DFT results

DFT-PBEsol gives Cs2CaH4 [I4/mmm] a formation energy of -0.38 eV/atom. DFT-r2SCAN gives Hf₂ZrSe₂Te₄ [P3m1, No. 156] (remark: doubtful: it includes the strain energy of another functional's geometry) a formation energy of -1.19 eV/atom. DFT-r2SCAN gives CsBiSeTe [R3m, No. 160] a formation energy of -0.81 eV/atom. DFT-r2SCAN gives SrCaMgTeO₆ [Cm, No. 8] a formation energy of -2.53 eV/atom. DFT-PBEsol gives Ti₂Tl [I4/mmm, No. 139] a formation energy of -0.06 eV/atom. SevenNet-0 (machine-learned potential) predicts that Sc₂Pt₄Cu₂B [I4/mmm, No. 139] has a formation energy of -0.84 eV/atom. DFT-HSE06 gives Pb₇Si [R3m, No. 160] a formation energy of 0.32 eV/atom. PET-OMat-S (machine-learned potential) gives Cr₃N₂ [R3̄m, No. 166] a formation energy of -0.35 eV/atom. DFT-PBEsol gives Sr₂PtAgN [P4/mmm, No. 123] a formation energy of -0.54 eV/atom. rSCAN gives TaVCo2Sb2 [P-4m2] (remark: doubtful: it includes the strain energy of another functional's geometry) a formation energy of -0.22 eV/atom. r²SCAN+D3(BJ) gives LuNbO4 [Cmcm] a formation energy of -3.26 eV/atom. DFT-HSE06 predicts that PdSnSe2 [R-3m] has a formation energy of -0.32 eV/atom. DFT-r2SCAN predicts that GaAl6P7 [I-4m2] has a formation energy of -0.71 eV/atom. DFT-r2SCAN gives AuCuInGaTe3Se [P1] a formation energy of -0.35 eV/atom. HSE06+D3(BJ) predicts that Pt₃TeSe₅ [P3m1, No. 156] has a formation energy of -0.46 eV/atom. rSCAN gives BaAuSi [Pmma, No. 51] (remark: doubtful: it includes the strain energy of another functional's geometry) a formation energy of -0.60 eV/atom.